Calculated properties

Calculations on a neutral nickel vacancy in Ni3Sn-type Ni3Zr (supercell of 24 atoms, under nickel-rich conditions) with MACE-MPA-0 (machine-learned potential) yield a defect formation enthalpy ΔHf of 1.5 eV. With DFT (PBE), we obtain for ordered W0.5Mo0.5Si2 in C2/m, No. 12 (remark: without LO-TO splitting) a highest Γ-point phonon frequency of 427 cm^-1.